Computed values

bare W(110), reaction Hf(NMe2)4 → Hf(NMe2)3* + NMe2* (Hf(NMe2)4 = tetrakis(dimethylamido)hafnium) at a full inhibitor layer of trichloro(propyl)silane (bound by Si(nPr)Cl3 → SiC3H7* + 3 Cl*; 1.3 per nm²), 1.48 nm² cell by rev-vdW-DF2//r²SCAN+rVV10 (remark: not checked against measurements; from a constrained structure, not a true saddle; the inhibitors move aside, over an unknown barrier) → transition-state energy (relative to the separated reactants) -0.90 eV, activation barrier (from the adsorbed state) 0.26 eV, shift of the transition-state energy by the inhibitor (inhibited less uninhibited surface, each at its best site) 2.10 eV
amorphous SiO2 surface with an OH density of 4.1 nm⁻², reaction O-H* + HfCp2Me2 → O-Hf(C5H5)2Me* + CH4 (HfCp2Me2 = bis(cyclopentadienyl)dimethylhafnium) at a full inhibitor layer of butylphosphonic acid (bound by BuPO3H2 + OH* → PC4H10O3* + H2O; 3.4 per nm²), surface cell area 1.45 nm² by ωB97M-V//r²SCAN+rVV10 (remark: not checked against measurements; from a constrained structure, not a true saddle; one patch of a glass that a learned potential made; the slab has a lower form) → transition-state energy (relative to the separated reactants) 2.37 eV, activation barrier (from the adsorbed state) 3.36 eV, shift of the transition-state energy by the inhibitor (inhibited less uninhibited surface, each at its best site) 3.03 eV
amorphous Si3N4 with 4.3 NH2 and 4.3 NH per 100 Å² of surface, reaction [C4H10N]H* + Hf(NMe2)4 → [C4H10N]Hf(NMe2)3* + HNMe2 (Hf(NMe2)4 = tetrakis(dimethylamido)hafnium) at a full inhibitor layer of butylamine (bound by BuNH2 → C4H11N*; 1.7 per nm²), less one molecule per cell,, surface cell area 1.16 nm² by r²SCAN+rVV10 (remark: not checked against measurements; its edge-sharing tetrahedra may be unusually reactive; one patch of a glass that a learned potential made; the slab has a lower form) → transition-state energy (relative to the separated reactants) -0.67 eV, activation barrier (from the adsorbed state) 0.86 eV, reaction energy (from the separated reactants to the adsorbed products) -1.51 eV, reaction energy (from the separated reactants to the separated products) -0.03 eV
clean (0001) surface of cobalt, reaction [C6H17N2Si]* + Ru(EtCp)2 → EtCp* + [C6H17N2Si]Ru(EtCp)* (Ru(EtCp)2 = bis(ethylcyclopentadienyl)ruthenium) at a full inhibitor layer of bis(dimethylamino)dimethylsilane (bound by SiMe2(NMe2)2 → SiC6H17N2* + ½ H2; 0.7 per nm²), surface cell area 1.47 nm² by optB88-vdW//r²SCAN+rVV10 (remark: not checked against measurements; from a constrained structure, not a true saddle) → transition-state energy (relative to the separated reactants) 1.21 eV, activation barrier (from the adsorbed state) 1.91 eV
amorphous Al2O3 surface with an OH density of 7.2 nm⁻², reaction MoOF4 → MoOF3* + F* at a full inhibitor layer of bis(dimethylamino)dimethylsilane (bound by SiMe2(NMe2)2 + H* → SiC4H12N* + C2H7N; 1.8 per nm²), surface cell area 1.11 nm² by optB88-vdW//r²SCAN+rVV10 (remark: not checked against measurements; one patch of a glass that a learned potential made; the slab has a lower form; the top may be a constrained point on the way into the layer) → transition-state energy (relative to the separated reactants) -0.35 eV, shift of the transition-state energy by the inhibitor (inhibited less uninhibited surface, each at its best site) 0.19 eV
clean (0001) surface of ruthenium, reaction SiH3(NiPr2) → SiH2(NiPr2)* + H* (SiH3(NiPr2) = (diisopropylamino)silane) at a full inhibitor layer of butanethiol (bound by BuSH → C4H9S* + ½ H2; 5.7 per nm²), less one molecule per cell,, surface cell area 1.57 nm² by rev-vdW-DF2//r²SCAN+rVV10 (remark: not checked against measurements; the top may be a constrained point on the way into the layer) → transition-state energy (relative to the separated reactants) 0.50 eV
clean (111) surface of copper, reaction Ta(NMe2)5 → C10H29N5Ta* + H* (by C-H scission; Ta(NMe2)5 = pentakis(dimethylamido)tantalum) at a full inhibitor layer of butanethiol (bound by BuSH → C4H9S* + ½ H2; 6.1 per nm²), surface cell area 1.48 nm² by rev-vdW-DF2//r²SCAN+rVV10 (remark: not checked against measurements; a surface atom is drawn up, over an unknown barrier; from a constrained structure, not a true saddle) → transition-state energy (relative to the separated reactants) 4.81 eV, activation barrier (from the adsorbed state) 5.28 eV, shift of the transition-state energy by the inhibitor (inhibited less uninhibited surface, each at its best site) 5.14 eV
hydroxylated monoclinic ZrO2 (-111) surface with a bridging OH density of 4.5 nm⁻², reaction O-[C3H9Si]* + Hf(NMe2)4 → O-Hf(NMe2)3* + [C3H9Si]NMe2 (Hf(NMe2)4 = tetrakis(dimethylamido)hafnium) at a full inhibitor layer of (dimethylamino)trimethylsilane (bound by SiMe3(NMe2) + H* → SiC3H9* + C2H7N; 3.0 per nm²), less one molecule per cell,, surface cell area 1.33 nm² by r²SCAN+rVV10 (remark: not checked against measurements; from a constrained structure, not a true saddle) → transition-state energy (relative to the separated reactants) 0.92 eV, activation barrier (from the adsorbed state) 1.79 eV
AlN glass, reaction Al-N + H2 → Al-H + H-N of one molecule with one Al-N bond, one typical site with d(Al–N) = 1.9 Å, CN(attacked Al) = 4 N, CN(leaving N) = 4 Al, ∠Al–N–Al = 112°, 116° and 121° to this bond by r²SCAN+rVV10 (remark: barely checked against measurements; a learned potential made the glass; probably about 0.2 eV too low, to judge by coupled cluster on molecules; the search is unsure in glasses with a metal; the attacked bond doesn't fully break) → transition-state energy (relative to the free gas and the empty glass) 2.36 eV, activation barrier (from the molecule's lowest state beside the bond) 1.18 eV
W native oxide, modeled as a-WO3 with 4.1 OH/nm², reaction O-H* + Hf(NMe2)4 → O-Hf(NMe2)3* + HNMe2 (Hf(NMe2)4 = tetrakis(dimethylamido)hafnium) at a full inhibitor layer of (dimethylamino)trimethylsilane (bound by SiMe3(NMe2) + H* → SiC3H9* + C2H7N; 2.7 per nm²), surface cell area 1.46 nm² by HSE06-D3(BJ)//r²SCAN+rVV10 (remark: not checked against measurements; a surface atom is drawn up, over an unknown barrier; from a constrained structure, not a true saddle; one patch of a glass that a learned potential made; the true top may be higher) → transition-state energy (relative to the separated reactants) 2.13 eV, activation barrier (from the adsorbed state) 2.89 eV, shift of the transition-state energy by the inhibitor (inhibited less uninhibited surface, each at its best site) 3.38 eV
amorphous HfO2 with 6.7 OH per nm², reaction Hf(NMe2)4 → HfC8H24N4(H)* (in which the surface's O-H bond parts, with what it took from the surface in brackets; Hf(NMe2)4 = tetrakis(dimethylamido)hafnium) at a full inhibitor layer of pivalic acid (bound by tBuCOOH + OH* → C5H9O2* + H2O; 3.3 per nm²), 1.19 nm² cell by HSE06-D3(BJ)//r²SCAN+rVV10 (remark: not checked against measurements; an unconfirmed saddle; one patch of a glass that a learned potential made) → transition-state energy (relative to the separated reactants) 1.24 eV, activation barrier (from the adsorbed state) 1.90 eV, shift of the transition-state energy by the inhibitor (inhibited less uninhibited surface, each at its best site) 3.72 eV
clean (110) surface of molybdenum, reaction Mo(cht)(CO)3 → Mo(cht)(CO)2* + CO* (Mo(cht)(CO)3 = tricarbonyl(cycloheptatriene)molybdenum) at a full inhibitor layer of acetylacetone (enol) (bound by Hacac → C5H7O2* + ½ H2; 3.3 per nm²), surface cell area 1.54 nm² by optB88-vdW//r²SCAN+rVV10 (remark: not checked against measurements; from a constrained structure, not a true saddle) → transition-state energy (relative to the separated reactants) 3.03 eV, activation barrier (from the adsorbed state) 3.84 eV, shift of the transition-state energy by the inhibitor (inhibited less uninhibited surface, each at its best site) 7.67 eV
a-Ta2O5 (4.7 OH/nm²) after the reaction O-H* + Ru(EtCp)2 → O-Ru(EtCp)* + EtCpH, reaction Ru(EtCp)* + H2 → RuH* + EtCpH, surface cell area 1.27 nm² by ωB97M-V//r²SCAN+rVV10 (remark: not checked against measurements; a lower path may exist; one patch of a glass that a learned potential made; the saddle covers only part of the step; the slab has a lower form) → transition-state energy (relative to the separated reactants) 1.04 eV
amorphous TiO2 surface with an OH density of 4.1 nm⁻², reaction O-H* + Ru(EtCp)2 → O-Ru(EtCp)* + EtCpH (Ru(EtCp)2 = bis(ethylcyclopentadienyl)ruthenium) at a full inhibitor layer of pyridine (bound by pyridine + H* → C5H6N*; 1.4 per nm²), surface cell area 1.46 nm² by r²SCAN+rVV10 (remark: not checked against measurements; one patch of a glass that a learned potential made; the reference layer relaxed to a lower form) → transition-state energy (relative to the separated reactants) 1.32 eV, activation barrier (from the adsorbed state) 2.30 eV, shift of the transition-state energy by the inhibitor (inhibited less uninhibited surface, each at its best site) 0.92 eV, reaction energy (from the separated reactants to the adsorbed products) 0.58 eV, reaction energy (from the separated reactants to the separated products) 1.49 eV
bare TiN(100), reaction [C5H7O2]* + Mo(NMe2)4 → NMe2* + [C5H7O2]Mo(NMe2)3* (Mo(NMe2)4 = tetrakis(dimethylamido)molybdenum) at a full inhibitor layer of acetylacetone (enol) (bound by Hacac → C5H7O2* + ½ H2; 3.4 per nm²), less one molecule per cell,, 1.78 nm² cell by optB88-vdW//r²SCAN+rVV10 (remark: not checked against measurements; an unconfirmed saddle; other bonds change too) → transition-state energy (relative to the separated reactants) 1.69 eV, activation barrier (from the adsorbed state) 2.52 eV
a-Si:H (10% H, H12Si108 cell), reaction Si-H + H2O → Si-OH + H2 of one molecule with one Si-H bond, minimum over the sampled bonds of this type by r²SCAN on r²SCAN+rVV10 geometries (remark: barely checked against measurements; a learned potential made the glass; some cells of the glass have a lower form; probably about 0.2 eV too low, to judge by coupled cluster on molecules) → transition-state energy (relative to the free gas and the empty glass) 1.33 eV